First-principles data

Crystal; Symmetry; System; Theory; Third-order force as a percentage of the second-order force for classical thermal displacements; Percentage share of four-phonon interactions in the scattering of heat-conducting phonons; Coherence contribution to lattice thermal conductivity in percent
rhombohedral nickel trifluoride (NiF₃); R3̄; for T = 300 K; r2SCAN+U; 17; 6; 2
Na4BeAlSi4O12Cl; I-4; at 600 K; r2SCAN; 21; 22; 37
Ta2Ni3S8; Pbam; at 300 K; r2SCAN; 15; 3; 1
BiScS3; P21/m; at 600 K; r2SCAN+rVV10; 27; 15; 17
rhombohedral ScKS₂; R3̄m; for T = 600 K; r2SCAN; 27; 16; 7
tetragonal WMnZnO₆; P4₂nm; for T = 300 K; r2SCAN+U; 14; 8; 8
cubic TiPtBa₂O₆; Fm3̄m; for T = 300 K; r2SCAN; 16; 4; 5
monoclinic Y₃ONS₂; C2/m; for T = 600 K; r2SCAN; 21; 11; 8